DFT results

ScPt2 (Fddd), Zn substituting for Pt (next to 6 Pt and 6 Sc), 1 in 16; r²SCAN-L; density of states within about 0.4 eV of the Fermi level: 0.279 states/eV per atom
URhAl (P-62m), Ni substituting for Rh (next to 6 Al and 3 U), 1 in 9; LDA; density of states within about 0.4 eV of the Fermi level: 1.852 states/eV per atom; spin polarisation near the Fermi level: 48.76 %; net spin moment of the cell: 14.47 μB; largest spin moment on one atom: 1.447 μB
Hf2Ta2C3N (No. 47), neutral nitrogen-on-carbon antisite (next to 2 Hf and 4 Ta), cell size N_atoms = 32; HISS; density of states within about 0.4 eV of the Fermi level: 0.201 states/eV per atom
calcium palladium aluminum germanide (CaPdAlGe) (No. 160); r²SCAN-L; density of states within about 0.4 eV of the Fermi level: 0.471 states/eV per atom
zirconium molybdenum ruthenium silicide (Zr3MoRu2Si3) (No. 8), neutral silicon vacancy (next to 1 Mo, 2 Ru and 6 Zr), cell size N_atoms = 27; r2SCAN; density of states within about 0.4 eV of the Fermi level: 0.508 states/eV per atom
barium magnesium gold germanide (Ba2MgAu3Ge4) (No. 115), gallium dopant on a germanium site (site 1 of 3), 1 out of 16; PBEsol; density of states within about 0.4 eV of the Fermi level: 0.378 states/eV per atom
Fe4CoNi15 (P4/mmm), Mn substituting for Fe (site 2 of 2), 25% Mn; MS-B86bl; density of states within about 0.4 eV of the Fermi level: 0.696 states/eV per atom; spin polarisation near the Fermi level: -55.60 %; net spin moment of the cell: 25.36 μB; largest spin moment on one atom: 3.587 μB
CaAl3Ge (P1), neutral Al vacancy (site 1 of 3), 25-atom cell; r2SCAN; density of states within about 0.4 eV of the Fermi level: 0.370 states/eV per atom